Computed values

Q: What does revTPSS give for Fe<sub>2</sub>Co<sub>5</sub>Si in R-3m?
A: The density is 8.44 g/cm³ and the states at Fermi level is 0.89 per eV per atom.

Q: What does r²SCAN give for PdZnIn in Pnma?
A: The density is 9.34 g/cm³, the energy above competing phases is 50 meV/atom, the cohesive energy is 3.08 eV/atom and the states at Fermi level is 0.28 per eV per atom.

Task: estimate the r2SCAN+U result for O3-KCrO<sub>2</sub>.
Answer: density 4.25 g/cm³

Q: What does r²SCAN give for PbNd4Te3 in Cmmm?
A: The density is 7.39 g/cm³, the energy above competing phases is 6 meV/atom and the states at Fermi level is 0.40 per eV per atom.

Task: estimate the r2SCAN+U result for ilmenite-type MnSnO<sub>3</sub> in R-3.
Answer: density 6.08 g/cm³ and energy above competing phases 1 meV/atom

Task: estimate the r²SCAN result for Sr<sub>8</sub>Pa<sub>3</sub>IrF<sub>44</sub> in P1 (nonmagnetic calculation).
Answer: density 4.80 g/cm³ and cohesive energy 4.70 eV/atom

Task: estimate the r²SCAN result for Sc3Cu4Ge4 in Immm.
Answer: density 6.52 g/cm³, energy above competing phases -35 meV/atom, cohesive energy 4.54 eV/atom and states at Fermi level 0.20 per eV per atom

Q: What does r²SCAN give for La<sub>2</sub>Pt<sub>7</sub>In<sub>12</sub> in P-6?
A: The density is 11.12 g/cm³, the energy above competing phases is 45 meV/atom, the cohesive energy is 4.35 eV/atom and the states at Fermi level is 0.40 per eV per atom.

Task: estimate the r2SCAN+rVV10 result for MnSbSe4 in C2/m.
Answer: density 5.70 g/cm³, energy above competing phases 39 meV/atom, cohesive energy 3.27 eV/atom and states at Fermi level 0.26 per eV per atom

Task: estimate the r²SCAN result for Sr<sub>12</sub>Si<sub>12</sub>CO<sub>36</sub> in P1 (nonmagnetic calculation).
Answer: density 3.60 g/cm³ and cohesive energy 6.20 eV/atom

Task: estimate the r2SCAN+U result for BaDy2MnO5 in Pnma.
Answer: density 7.81 g/cm³ and energy above competing phases -2 meV/atom

Q: What does r2SCAN+rVV10 give for KUBr<sub>6</sub> in R-3?
A: The density is 4.63 g/cm³, the energy above competing phases is -34 meV/atom and the cohesive energy is 3.57 eV/atom.